Computed values

Cu₂PdGa (P4/mmm, no. 123) / r2SCAN+rVV10 / formation energy -0.29 eV per atom
Cr3Si-type Nb₃Pt, (211) facet / BEEF-vdW, on RPBE's structures / adsorption energy of H by BEEF-vdW -0.93 eV
PuPdAl (Imma, no. 74) / r²SCAN / largest atomic moment 5.03 μB / magnetisation 0.00 T / size of the spin polarisation at Fermi level 0.00 % / lead of parallel spins over the best other order -17 meV per magnetic atom
Bi₂AsS₂ (P-1, no. 2), (001) facet / r2SCAN+rVV10 / semilocal ionisation energy 5.89 eV / semilocal electron affinity 5.16 eV
La₃Pt₂Cu (Cmcm, no. 63) / r2SCAN+rVV10 / formation energy -0.88 eV per atom
CsI₇ (Cmcm, no. 63), (100) facet / r2SCAN+rVV10 / surface energy 0.12 J/m²
Ba₃YMg₄ (P4/mmm, no. 123), (110) facet / r²SCAN / work function 2.76 eV
MgGeO3 (R3c) / r²SCAN / formation energy -2.27 eV per atom [experiment: MgGeO3 (phase not stated): formation enthalpy -1208.3 kJ/mol (298 K)]